DFT results

gaseous PbH / ωB97M-V//PBE0-D3(BJ) (remark: spin-orbit coupling is treated only roughly) / ground-state spin multiplicity: 2
gaseous [V(SMe)4]2 / ωB97M-V//PBE0-D3(BJ) (remark: a ground state's spin is unsure) / ground-state spin multiplicity: 3
gaseous MoCl4(PMe3)2⁺, cation of: tetrachlorobis(trimethylphosphine)molybdenum / ωB97M-V//ωB97X-D3(BJ) / spin multiplicity of the ground state: 2
gaseous VEtCl3 / ωB97M-V//PBE0-D3(BJ) / ground-state spin multiplicity: 2
gaseous TaH2F2⁺, cation of: difluorodihydridotantalum / ωB97M-V//ωB97X-D3(BJ) / spin multiplicity of the ground state: 1
gaseous AlMe(NH3), name: ammine(methyl)aluminium / ωB97M-V//ωB97X-D3(BJ) / spin multiplicity of the ground state: 1
gaseous FeOF2⁻, anion of: difluorooxoiron / ωB97M-V//ωB97X-D3(BJ) / spin multiplicity of the ground state: 6
gaseous MnCl(CO)2⁻, anion of: dicarbonylchloromanganese / ωB97M-V//ωB97X-D3(BJ) (remark: a ground state's spin is unsure; spin-contaminated) / spin multiplicity of the ground state: 4
gaseous IrCp(PMe3)⁺, cation of: (cyclopentadienyl)(trimethylphosphine)iridium / ωB97M-V//ωB97X-D3(BJ) / spin multiplicity of the ground state: 2
gaseous NbOBr⁻, anion of: bromooxoniobium / ωB97M-V//ωB97X-D3(BJ) / spin multiplicity of the ground state: 4
gaseous BH2(NH3)⁻, in loosely held pieces, anion of: amminedihydridoboron / ωB97M-V//ωB97X-D3(BJ) / spin multiplicity of the ground state: 1
gaseous GaCpMe⁺, cation of: (cyclopentadienyl)(methyl)gallium / ωB97M-V//ωB97X-D3(BJ) / spin multiplicity of the ground state: 1
gaseous Ir(NH2)3⁺, cation of: triamidoiridium / ωB97M-V//ωB97X-D3(BJ) / spin multiplicity of the ground state: 2
gaseous RhCp(OH2)⁻, in loosely held pieces, anion of: aqua(cyclopentadienyl)rhodium / ωB97M-V//ωB97X-D3(BJ) / spin multiplicity of the ground state: 4
gaseous Co(OC6H5)(CO)2 / ωB97M-V//ωB97X-D3(BJ) (remark: a ground state's spin is unsure) / ground-state spin multiplicity: 3
gaseous WHF2, name: difluorohydridotungsten / ωB97M-V//ωB97X-D3(BJ) (remark: a ground state's spin is unsure) / spin multiplicity of the ground state: 4
gaseous YBr, name: yttrium monobromide / ωB97M-V//ωB97X-D3(BJ) / spin multiplicity of the ground state: 1
gaseous W(SiCl(OSiH3)2)Cl4 / ωB97M-V//ωB97X-D3(BJ) / ground-state spin multiplicity: 2
gaseous [NiBr2]2 / ωB97M-V//PBE0-D3(BJ) (remark: spin-contaminated; a ground state's spin is unsure) / ground-state spin multiplicity: 1
gaseous Co(MeCp), name: (methylcyclopentadienyl)cobalt / ωB97M-V//ωB97X-D3(BJ) / spin multiplicity of the ground state: 3
gaseous V(SH), name: (sulfanyl)vanadium / ωB97M-V//ωB97X-D3(BJ) / spin multiplicity of the ground state: 5
gaseous AlBr / ωB97M-V//PBE0-D3(BJ) / ground-state spin multiplicity: 1
gaseous Co(allyl)(CO)3⁺, cation of: (allyl)tricarbonylcobalt / ωB97M-V//ωB97X-D3(BJ) / spin multiplicity of the ground state: 2
gaseous NiCp(allyl) / ωB97M-V//PBE0-D3(BJ) / ground-state spin multiplicity: 1